DFT results

Formula  System  Method  Remark  ω_harm [cm-1]
α-cristobalite SiO2(101) slab bearing 4.9 single silanols (≡Si-OH) per square nanometer of surface  band of the Ru-O stretch of OH bonded to Ru (mixed with the Ru-O stretch of O bonded to Ru and Si; one mode per cell) at the reacting site after the step O-Ru(C5H5)* + H2O + H2O → O-Ru(OH)* + CpH + H2O (earlier: RuCp2 binds at O-H and loses Cp as CpH), computational cell 1.6 nm² in area  rev-vdW-DF2  such values missed their lab check in r2SCAN+rVV10; the product may have lower forms; less sure, as it couples to atoms that were held  604